monoclinic Ta7B4C6 (C2/m), spin-paired calculation | r²SCAN | density 13.14 g/cm³ | cohesive energy 8.00 eV/atom | states at Fermi level 0.275 per eV per atom
triclinic LiLa5Si4ON10 (P1) | HSE06 | theoretical least direct gap 3.47 eV | theoretical band gap with spin-orbit coupling 3.41 eV
trigonal SrBePH (P3m1) | derived from a search for surface states (r2SCAN) | share of the crystal's semilocal gap that the face keeps 82 %
monoclinic barium scandium tin telluride (BaSc8Sn2Te8) (P2/m) | r²SCAN | volume 29.4 Å³ per atom
monoclinic lead bismuth copper oxide (PbBiCu3O4) (P2/c) | HSE06 | theoretical least direct gap 1.67 eV | theoretical band gap with spin-orbit coupling 1.59 eV | density 7.36 g/cm³ | energy above competing phases 56 meV/atom
triclinic Cs8Mo3AsO16 (P-1) | r2SCAN+U | volume 23.2 Å³ per atom
monoclinic Na2Cu2MgZnTe4 (Pm) | r²SCAN | energy of formation -0.66 eV per atom
tetragonal Co3Cu6Ag2Au2Al6 (I4/mmm) | r²SCAN | theoretical band gap 0.00 eV
MoO(PO4) (P4/n) | r²SCAN | theoretical band gap 1.49 eV
tetragonal cesium copper tungsten telluride (CsCuWTe4) (I-4) | r2SCAN+rVV10 | volume 34.2 Å³ per atom
tetragonal intermetallic VSn3 (P42/mnm) | r²SCAN | net moment 0.00 μB per atom
AlSi4C4N (Pmn21), (010) surface, slab: large | the study of adsorption in HSE06 (starting from r2SCAN's structures) | adsorption energy of O by HSE06 1.51 eV | adsorption energy of S by HSE06 -0.07 eV | adsorption energy of O less that of S by HSE06 1.58 eV
tetragonal intermetallic Ta3NbW2Re4(1 0 7) (I4/mmm) | r²SCAN | surface energy 3.65 J/m²
cinnabar (HgS) (P3221) | r2SCAN+rVV10 | shear modulus 15 GPa | Young's modulus 37 GPa
NaNiPtSi3 (P-3m1) | r2SCAN+rVV10 | shear modulus 22 GPa | Young's modulus 57 GPa
orthorhombic cesium potassium magnesium fluoride (CsK5Mg6F18) (Cmcm) | r2SCAN+rVV10 | theoretical band gap 7.03 eV
tetragonal TaBO4 (I41/a), interstitial F (F_{i}) | the study of a defect (r2SCAN, against HSE06's band edges) | defect's formation energy in mid-gap, under the growth that favours it 5.78 eV | mid-gap cost of interstitial F from its element 2.91 eV
tetragonal iridium sulfide (IrS) (P42/mmc) | r2SCAN+rVV10 | density 11.08 g/cm³ | energy above competing phases 356 meV/atom | cohesive energy 5.41 eV/atom | states at Fermi level 0.77 per eV per atom
monoclinic calcium dysprosium niobium oxide (Ca2DyNbO6) (Pc) | r²SCAN | static permittivity 34.2 [measured: CaDy0.5Nb0.5O3 (alloy): static permittivity = 32 (ceramic, microwave frequency)]
monoclinic Rb2BeSiTe2Se2 (C2/c) | r2SCAN+rVV10 | density 4.18 g/cm³ | energy above competing phases 10 meV/atom | cohesive energy 3.51 eV/atom
trigonal cesium scandium carbide (CsSc18C9) (P-31m) | GGA-PBEsol | volume 21.7 Å³ per atom
tetragonal tantalum tungsten manganese silicide (TaWMnSi6) (I4mm) | r²SCAN | volume 13.2 Å³ per atom
monoclinic cesium scandium titanium sulfide (CsSc13Ti6S32) (P2/m) | r2SCAN+rVV10 | theoretical band gap 1.14 eV
monoclinic chromium niobium sulfide (Cr3Nb9S16) (C2/m) | HSE06 | theoretical band gap 0.27 eV